DFT results

| crystal | space group | system | theory | work function [eV] |
|---|---|---|---|---|
| Pt2CdSb | Pbcm | (210) surface | r2SCAN+rVV10 | 4.57 |